Calculated properties

DFT (PBEsol) gives the band of the Si-O stretch of OH bonded to Ru and Si (mixed with the Si-O stretch of OH bonded to Si; one mode per cell) at the reacting site before the step O-H* + O-Ru(C5H5)* → (O)2Ru* + CpH (earlier: RuCp2 binds at O-H and loses Cp as CpH) on amorphous SiO2 with 4.1 OH per nm² (1.5 nm² cell) (remark: not checked against measurements; one small patch, and a learned potential made the glass; rough, from few k-points) an absolute IR intensity A per cell (E ∥ surface, both directions summed) of 300 km/mol.
DFT (PBEsol) gives the band of the antisymmetric Hf-O stretch of OH bonded to two Hf (mixed with the antisymmetric Hf-N stretch of NH bonded to three Hf; one mode per cell) at the reacting site after the step N-H* + HfCl4 → N-HfCl3* + HCl on aminated monoclinic-phase HfO2(001) surface with 3.8 nm⁻² bridging NH2 plus 3.8 nm⁻² bridging OH (1.1 nm² cell) (remark: not checked against measurements; the product may have lower forms; less sure, as it couples to atoms that were held) an infrared band strength per cell for out-of-plane polarisation of 2.0 km/mol.
rev-vdW-DF2 predicts that the band of the rock of CH3 bonded to C (mixed with the skeletal bend at C bonded to two C and O; 8 modes per cell) at the reacting site after the step Si-H* + Ir(acac)3 → Si-Ir(acac)2* + Hacac on Si(100)-(2×1), with one H on each dimer atom (1.2 nm² cell) (remark: not checked against measurements; the product may have lower forms) has an infrared band strength per cell for out-of-plane polarisation of 8.8 km/mol.
r2SCAN+rVV10 gives the band of the bend of CH bonded to two C and Ru (the 2nd highest in wavenumber of 6 such; one mode per cell) at the reacting site after the step RuCp2 → Ru(C5H5)* + C5H5* on clean Mo(110) (1.1 nm² cell) (remark: not checked against measurements; the product may have lower forms) an infrared band strength per cell for out-of-plane polarisation of 0.0 km/mol.
r2SCAN+rVV10 predicts that the band of the bend of CH bonded to two C and Hf (the 4th highest in wavenumber of 5 such; 5 modes per cell) at the reacting site after the step N-H* + Hf(MeCp)2Me(OMe) → N-Hf(MeCp)2(OMe)* + CH4 on β-Si3N4(0001) surface terminated with 6.0 NH2 and 6.0 NH per nm² (1.5 nm² cell) (remark: not checked against measurements; the product may have lower forms) has an infrared band strength per cell for out-of-plane polarisation of 44 km/mol.
DFT (PBEsol) predicts that the band of the skeletal bend at Al bonded to two Cl and two O (mixed with the Al-Cl stretch of Cl bonded to Al and In; Zn-O stretch of O bonded to Al and two Zn; one mode per cell) at the reacting site before the step O-AlCl2* + H2O → O-AlCl(OH)* + HCl (earlier: AlCl3 monomer binds at O-H and loses Cl as HCl) on amorphous InGaZnO4 with 6.9 OH/nm² (1.2 nm² cell) (remark: not checked against measurements; one small patch, and a learned potential made the glass; less sure, as it couples to atoms that were held) has an infrared band strength per cell for out-of-plane polarisation of 29 km/mol.